GFN1-xTB (tight binding) predicts that P_Ge (site 3 of 7) in monoclinic Ge7C (space group Pm, No. 6) (1 in 28) has an average DOS within approximately ±0.4 eV of the Fermi level of 0.171 states/eV per atom.

DFT-HSE06 gives a neutral In-on-Al antisite (next to 10 Al and 2 In) in InAl8 (space group I4/mmm) (27-atom cell) (remark: doubtful) an average DOS within approximately ±0.4 eV of the Fermi level of 0.394 states/eV per atom.

r²SCAN+SOC gives the orthorhombic barium magnesium sulfide BaMgS2 (100) surface (space group Pnma, No. 62) (10.7 Å film) an E_vac − E_VBM of 5.29 eV.

DFT-HSE06 gives a (110)-oriented surface of tetragonal Hf3Mn2Pd intermetallic (space group P4/mmm, No. 123) (6.7 Å film) a calculated VBM–CBM gap of 0.00 eV.

DFT (LDA) gives v_Fr^{×} in cubic francium palladium bromide Fr2PdBr6 (space group Fm-3m, No. 225) (36-atom cell, from the pure elements) (remark: doubtful: it includes the strain energy of another functional's geometry) a defect formation enthalpy ΔHf of 5.15 eV.

DFT-HSE06 predicts that the (11-20) surface of TlTaF6 (space group R-3m) (7.8 Å film) (remark: doubtful: it includes the strain energy of another functional's geometry) has a surface energy per unit area of 0.04 J m-2.

DFT-HSE06 gives In substituting for Zn in SrZn2 (space group P6/mmm) (1 in 24) an average DOS within approximately ±0.4 eV of the Fermi level of 0.599 states/eV per atom.

BEEF-vdW gives the (110) surface of PdCuZnAl (space group F-43m) (10.6 Å film) (remark: doubtful: the k-mesh, or the interpolation on it, may be too coarse) an average DOS within approximately ±0.2 eV of the Fermi level of 0.322 states/eV per atom.

DFT-PBEsol predicts that orthorhombic KRbGeI4 (space group Cmcm, No. 63) (remark: doubtful: it relaxed to a cell whose proportions differ from the given one's by over 8%) has a formation energy from the elements of -1.15 eV/atom.

DFT-r2SCAN predicts that the (110) surface of FeCo2Pt3Ni2 (space group P4mm) (7.6 Å film) has a net magnetization of 1.25 Bohr magnetons per atom.

DFT-PBEsol gives v_Zn^{×} (site 2 of 6) in monoclinic Zn8SeTe7 (space group Cm, No. 8) (32-atom cell) a calculated maximum gap around the Fermi energy of 0.949 eV and a calculated highest occupied to lowest unoccupied eigenvalue gap of 0.000 eV.

LAK predicts that the orthorhombic cesium telluride Cs2Te3 (100) surface (space group Immm, No. 71) (8.8 Å film) (remark: doubtful: it includes the strain energy of another functional's geometry) has a surface energy per unit area of 0.10 J m-2.

DFT-r2SCAN gives a (001)-oriented surface of tetragonal TaPt2 intermetallic (space group I4/mmm, No. 139) (4.2 Å film) a surface energy per unit area of 2.50 J m-2.

DFT-r2SCAN gives Na_Nb in hexagonal NbAu2 intermetallic (space group P6/mmm, No. 191) (1 in 9) (remark: doubtful) a substitutional energy of 0.45 eV.

optPBE-vdW predicts that O_i^{×} in tetragonal copper manganese indium selenide CuMn2InSe4 (space group I-42m, No. 121) (32-atom cell, from the pure elements) (remark: doubtful: it includes the strain energy of another functional's geometry) has a defect formation enthalpy ΔHf of -0.28 eV.

DFT-HSE06 predicts that tetragonal strontium calcium zirconium oxide SrCaZr2O6 (space group I-42m, No. 121) has a mass per unit volume of 5.001 g/cm^3, an average nearest-neighbor distance of 2.174 Å, a Sr–neighbour distance averaged over the 8 closest atoms of 2.740 Å and a Ca–neighbour distance averaged over the 8 closest atoms of 2.660 Å.

DFT-PBEsol gives S_F (6-fold site) in orthorhombic cesium sodium fluoride CsNa2F3 (space group Immm, No. 71) (1 in 15) a unit-cell edge length a of 3.976 Å, a unit cell dimension b of 4.584 Å, a unit cell dimension c of 11.99 Å, an average distance from the dopant site to its 2 nearest neighbors of 2.659 Å and a lattice volume change on a per-atom basis of 5.358 %.

MACE-MPA-0 (machine-learned potential) predicts that Ru_Fe in alpha-iron disilicide (1 in 8) has a substitutional energy of 0.05 eV.

B1WC predicts that cubic copper(I) tetracyanoborate (space group P-43m, No. 215) has a calculated VBM–CBM gap of 4.75 eV.

DFT-r2SCAN gives tetragonal ScZrAl intermetallic (space group I4mm, No. 107) a V/N of 21.0 Å³/atom.

DFT-PBEsol gives trigonal barium osmium iron oxide BaOsFeO6 (space group P312, No. 149) (remark: doubtful: the run may have ended in a false, metastable or unconverged electronic or spin state) a net magnetization of 0.00 Bohr magnetons per atom.

DFT-HSE06 gives laurionite-type SrHOI a calculated VBM–CBM gap of 4.80 eV.

DFT-r2SCAN gives the monoclinic scandium sesquiselenide (010) surface (space group P21/m, No. 11) (13.3 Å film) an E_vac − E_VBM of 5.93 eV.

r²SCAN+D3(BJ)-ATM gives a neutral Ag vacancy (next to 6 Ag and 6 In) in Ag5In4 (space group P-1) (36-atom cell) an average DOS within approximately ±0.4 eV of the Fermi level of 0.328 states/eV per atom.